crystal  case  theory  remark  oxygen-17 quadrupolar coupling C_Q [MHz]
reduced-density amorphous InGaZnO4 (ρ = 5.24 g cm⁻³)  O atom (bonded to 2 In and 1 Ga; 3.09 Å from the defect) at an O vacancy (charge 0; the missing O was bonded to 2 In and 1 Ga; nearest metals In at 2.4 Å, In at 2.5 Å, Ga at 3.1 Å, Ga at 3.4 Å and In at 3.5 Å)  HSE06 on r2SCAN geometries  such values missed their lab check; a learned potential made the glass  5.39